Si(100)-(2×1)-H with singly H-terminated dimer atoms, reaction Si-H* + SiMe3Cl → Si-SiMe3* + HCl (ligand exchange on a hydrogen-ended surface), in-plane supercell area 1.18 nm² / transition-state theory on ωB97M-V//r²SCAN+rVV10 with a CCSD(T) cluster correction (remark: not checked against measurements) / log10[k(300 °C)/s⁻¹], starting from the adsorbed state -5.6 / log10[k(400 °C)/s⁻¹], starting from the adsorbed state -3.0
α-cristobalite SiO2(101) with 2.4 OSiMe3 and 2.4 OH per nm², reaction O-H* + HfCl4 → O-HfCl3* + HCl (first ligand exchange), in-plane supercell area 1.63 nm² / transition-state theory on r²SCAN+rVV10 (remark: this method missed its lab check on barriers; the products lie above the transition state) / log10[k(400 °C)/s⁻¹], starting from the adsorbed state 8.6
H-covered Si(001)-2×1, with one Ge atom just under the site, reaction Si2H6(g) + H* → SiH3* + SiH4(g) (exchange with a surface group; the molecule's Si atom gives one of its own H atoms to the leaving group, and takes the surface's) at a surface Si atom, in-plane supercell area 2.36 nm² / transition-state theory on ωB97M-V//r²SCAN+rVV10 with a CCSD(T) cluster correction (remark: not checked against measurements) / log10[k(800 °C)/s⁻¹], starting from the adsorbed state 3.3 / log10[k(1000 °C)/s⁻¹], starting from the adsorbed state 4.8
hydroxylated α-Al2O3(0001) surface (15.3 bridging OH nm⁻²), reaction O-H* + SiH3(NSi2H6) → O-SiH3* + disilazane (first ligand exchange), in-plane supercell area 1.37 nm² / transition-state theory on HSE06-D3(BJ)//r²SCAN+rVV10 (remark: r2SCAN+rVV10 missed its lab check on barriers) / log10[k(100 °C)/s⁻¹], starting from the adsorbed state 2.6 / log10[k(200 °C)/s⁻¹], starting from the adsorbed state 4.5 / log10[k(300 °C)/s⁻¹], starting from the adsorbed state 5.7 / log10[k(400 °C)/s⁻¹], starting from the adsorbed state 6.6
monoclinic HfO2(-111) with hydroxyl coverages of 2.3 OH/nm² (terminal) and 2.3 OH/nm² (bridging), reaction (O)2Hf(NEtMe)2* + H2O → (O)2Hf(NEtMe)(OH)* + HNEtMe (co-reactant's ligand exchange; following O-H* + Hf(NEtMe)4 → O-Hf(NEtMe)3* + HNEtMe and then O-H* + O-Hf(NEtMe)3* → (O)2Hf(NEtMe)2* + HNEtMe; the grafted Hf is bonded to three O of the surface), in-plane supercell area 1.31 nm² / transition-state theory on ωB97M-V//r²SCAN+rVV10 (remark: r2SCAN+rVV10 missed its lab check on barriers; the products lie above the transition state) / log10[k(100 °C)/s⁻¹], starting from the adsorbed state 1.8 / log10[k(200 °C)/s⁻¹], starting from the adsorbed state 4.2 / log10[k(300 °C)/s⁻¹], starting from the adsorbed state 5.7 / log10[k(400 °C)/s⁻¹], starting from the adsorbed state 6.8
sixfold-coordinated site on the α-AlF3 (01-12) surface, ligand transfer F* + AlCl(CH3)2 → Cl* + AlF(CH3)2, which hands Cl to a top Al atom (originally bonded to 6 F), 1.92 nm² slab cell / transition-state theory on HSE06-D3(BJ)//r²SCAN+rVV10 (remark: r2SCAN+rVV10 missed its lab check on barriers; a higher saddle may lie on the way; a lower path may exist; the products lie above the transition state) / log10 of the kinetic constant in s⁻¹ for the adsorbed molecule passing over the barrier at 150 °C -3.3 / log10 of the kinetic constant in s⁻¹ for the adsorbed molecule passing over the barrier at 250 °C -0.3 / log10 of the kinetic constant in s⁻¹ for the adsorbed molecule passing over the barrier at 350 °C 1.8
AlN(10-10), with one NH2 on each top Al and one H on each top N, reaction N-H* + MoO2Cl2 → N-MoO2Cl* + HCl (first ligand exchange), 0.93 nm² cell / transition-state theory on r²SCAN+rVV10 (remark: this method missed its lab check on barriers; a lower path may exist; the products lie above the transition state) / log10[k(100 °C)/s⁻¹], starting from the adsorbed state 6.1 / log10[k(200 °C)/s⁻¹], starting from the adsorbed state 7.6 / log10[k(300 °C)/s⁻¹], starting from the adsorbed state 8.5 / log10[k(400 °C)/s⁻¹], starting from the adsorbed state 9.2
β-Si3N4(0001) with 6.0 OH and 6.0 NH per nm², etch step (*N)2(*NH)SiF + HF(g) + NH3(g) → (*N)(*NH)SiF2 + *NH + NH3(g) (HF breaking the Si-N back bond (to *N), with NH3 as the proton's relay), 1.50 nm² cell / transition-state theory on rev-vdW-DF2//r²SCAN+rVV10 (remark: r2SCAN+rVV10 missed its lab check on barriers; the products lie above the transition state; the surface is metastable, as it has a lower form) / log base 10 of the per-second reaction rate constant of the adsorbed species at 25 °C -4.7 / log base 10 of the per-second reaction rate constant of the adsorbed species at 250 °C 2.7 / log base 10 of the per-second reaction rate constant of the adsorbed species at 600 °C 6.7